According to r²SCAN with spin–orbit coupling, holes in SrPS4 [#2] has a thermopower at 600 K for a doping level of 1e+18 cm⁻³ of 610 μV K⁻¹, a thermopower at 600 K for a doping level of 1e+19 cm⁻³ of 412 μV K⁻¹, a thermopower at 600 K for a doping level of 1e+20 cm⁻³ of 225 μV K⁻¹ and a thermopower at 600 K for a doping level of 1e+21 cm⁻³ of 76 μV K⁻¹.
According to HSE06 with spin–orbit coupling, holes in YP5 [#11] has a thermopower at 600 K for a doping level of 1e+18 cm⁻³ of 553 μV K⁻¹, a thermopower at 600 K for a doping level of 1e+19 cm⁻³ of 364 μV K⁻¹, a thermopower at 600 K for a doping level of 1e+20 cm⁻³ of 188 μV K⁻¹ and a thermopower at 600 K for a doping level of 1e+21 cm⁻³ of 88 μV K⁻¹.
At the r²SCAN with spin–orbit coupling level, holes in LaAgOTe [P4/nmm] shows a thermopower at 600 K for a doping level of 1e+18 cm⁻³ of 530 μV K⁻¹, a thermopower at 600 K for a doping level of 1e+19 cm⁻³ of 336 μV K⁻¹, a thermopower at 600 K for a doping level of 1e+20 cm⁻³ of 168 μV K⁻¹ and a thermopower at 600 K for a doping level of 1e+21 cm⁻³ of 68 μV K⁻¹.
At the r²SCAN with spin–orbit coupling level, holes in monoclinic CsHSO4 (remark: The holes are so heavy that they may hop rather than move in bands, which the calculation assumes) shows a thermopower at 600 K for a doping level of 1e+18 cm⁻³ of 846 μV K⁻¹, a thermopower at 600 K for a doping level of 1e+19 cm⁻³ of 648 μV K⁻¹, a thermopower at 600 K for a doping level of 1e+20 cm⁻³ of 449 μV K⁻¹ and a thermopower at 600 K for a doping level of 1e+21 cm⁻³ of 250 μV K⁻¹.